DFT results

Formula, Space group, Case, Functional, Density of states within about 0.4 eV of the Fermi level [states/eV per atom]
TiIrSi2, P21/m, "neutral Ti-on-Ir antisite, 32-atom cell", LAK, 0.475